DFT results

[DFT (r2SCAN)] MoSi₂ [I4/mmm], C11b-type, [100] compression, transverse and shear stresses relaxed (remark: not checked against measurements; approximate; only a few wavevectors were tested): critical true stress σ_c (phonon instability occurs first) = 45.8 GPa, critical engineering compressive strain ε_c for the first lattice instability = 10.8 %
[DFT (r2SCAN)] TiN [Fm3̄m], [100] tensile test at a constant confining pressure of 4 GPa, other stresses relaxed, stress and strain measured from the hydrostatically compressed state (remark: not checked against measurements; approximate; only a few wavevectors were tested): critical true stress σ_c (phonon instability occurs first) = 31.4 GPa, nominal tensile strain at the onset of instability = 8.2 %